Simulation summary

Q: What does DFT (LDA) give for Ge$_{2}$Sc$_{2}$Te$_{5}$ (P$\bar{3}$m1) (-0.8% biaxial strain in the (10-10) plane)?
A: The calculated minimum direct band gap is 0.574 eV.

Q: What does revTPSS give for HfO$_{4}$V (Pc)?
A: The N(E) within ~0.4 eV of E$_{F}$ is 0.236 states/eV per atom, the spin polarization near the Fermi level is 99.13 % and the largest on-site spin moment is 0.973 Bohr magnetons.

Task: estimate the PET-OMat-S (machine-learned potential) result for NbMoN2 (Pmm2).
Answer: arithmetic mean of the Voigt and Reuss shear moduli 182.1 GPa and Young's modulus (Voigt–Reuss–Hill average) 463.8 GPa

Q: What does DFT (PBEsol) give for MoO$_{6}$W (Cmmm)?
A: The formation energy is -2.0 eV atom⁻¹.